| crystal | system | method | remark | result |
|---|---|---|---|---|
| intermediate of the gas-phase reaction Hf(CH3O)(MeCp)2(CH3) + HOSiH2OSiH2OH → Hf(OSiH2OSiH2OH)(CH3O)(MeCp)2 + CH4 | singlet, whose only reacting bonds are the old H-O and the new H-C, off the path; path: direct proton transfer from the second OH; second reactant: a molecular model of a pair of neighbouring silanols; surface modeled: silica | ωB97X-D3(BJ) | - | Hf–O separation for the bond created by the reaction 4.01 Å; Mayer bond order of the new Hf–O bond made by the reaction 0.03; H–C separation for the bond created by the reaction 1.10 Å; Mayer bond order of the new H–C bond made by the reaction 0.98; H–O separation for the bond created by the reaction 3.27 Å; Mayer bond order of the new H–O bond made by the reaction 0.00 |
| a-Ga2O3 | Ga atom (bonded to 5 O; to 4 O without the defect; 2.70 Å from the defect) at interstitial H (charge -1; as a hydroxyl; nearest metals Ga at 2.5 Å, Ga at 2.5 Å, Ga at 2.7 Å, Ga at 2.9 Å and Ga at 3.1 Å) | LAK on r2SCAN geometries | such values missed their lab check; a learned potential made the glass; metals trap two of the electrons | ⁷¹Ga quadrupolar coupling constant C_Q -19.2 MHz |
| a-In–Ga–Zn–O with cation ratio In:Ga:Zn = 1:3:2 | Ga atom (bonded to 4 O; 3.17 Å from the defect) at an O vacancy holding one H (charge -1; as H on metal; the missing O was bonded to 2 Ga and 1 Zn; nearest metals Ga at 1.5 Å, Ga at 1.7 Å, Zn at 2.3 Å, Ga at 3.2 Å and Ga at 3.3 Å) | LAK on r2SCAN geometries | such values missed their lab check; a learned potential made the glass; metals trap two of the electrons, and in HSE06 such forms are almost never as stable as charge +1 | ⁷¹Ga quadrupolar coupling constant C_Q 17.9 MHz |
| aluminum nitride | nitrogen self-interstitial next to yttrium substituting for aluminum (N_i–Y_Al), C1 geometry, q = +2 | HSE06 at r2SCAN's lattice | - | nitrogen–nitrogen bond distance in the defect centre 1.184 Å |
| gas-phase dissociative electron attachment e⁻ + MnCp(CO)2(NH3) → Mn(CO)2(NH3) + Cp⁻ | - | PBE0-D3(BJ)//ωB97X-D3(BJ) | not checked against measurements; the double hybrid and the other functionals disagree | minimum energy thermochemically required for the reaction at 0 K 1.90 eV |
| single Ni adatom on 3%-biaxially-tensile-strained graphene | - | GGA-PBEsol | the same calculation in r2SCAN+rVV10 missed its lab check on metal adatoms | adatom binding energy relative to the free atom (negative = bound) -2.454 eV |
| reaction Ru(CH2CHCH2)2(cod)* → Ru(CH2CHCH2)(CH2CHCH)(cod)* + H* on Ru(0001) precovered with 7.5 NH per nm² | 1.59 nm² cell, cod: 1,5-cyclooctadiene | r2SCAN+rVV10//rev-vdW-DF2 | the same calculation in rev-vdW-DF2 missed its lab check on clean surfaces' barriers; the layer has a lower arrangement that the search missed | activation energy (E_a) relative to the adsorbed reactant state 0.04 eV |
| 4H-silicon carbide | vacant carbon site next to nitrogen substituting for carbon (VC–NC), first defect on the hexagonal (h) and second on the cubic (k) C site, net magnetic moment 1 μB when the charge is 0 and 0 μB when it is -1 | HSE | such values missed their lab check | E_rel (q = 0, from the q = -1 geometry) 0.47 eV; Huang–Rhys factor for lattice relaxation after the charge-state change -1 → 0, evaluated in charge state 0 9.0; effective phonon energy at charge 0, 0/-1 configuration coordinate 46 meV; E_rel (q = -1, from the q = 0 geometry) 0.51 eV; Huang–Rhys factor for lattice relaxation after the charge-state change 0 → -1, evaluated in charge state -1 8.8; effective phonon energy at charge -1, 0/-1 configuration coordinate 52 meV |